We ran r²SCAN+rVV10 on a P4mm KNbO3(001) slab between two SrO-terminated SrNbO3(001) electrodes held at the same potential (17 cation planes thick, ending in NbO2, cubic perovskite SrNbO3 strained to fit the film, started as one domain, polarity named as it started, at the interface that the polarization points toward) (remark: not checked against measurements; the film split into two opposed domains, so its polarization and field are only means) and found that its areal density of contacts from the film's Nb to the electrode's Sr is 25.4 per nm², its shortest length of contacts from the film's Nb to the electrode's Sr is 3.45 Å, its mean length of contacts from the film's Nb to the electrode's Sr is 3.45 Å, its areal density of contacts from the film's K to the electrode's Sr is 6.3 per nm², its shortest length of contacts from the film's K to the electrode's Sr is 4.05 Å and its mean length of contacts from the film's K to the electrode's Sr is 4.05 Å.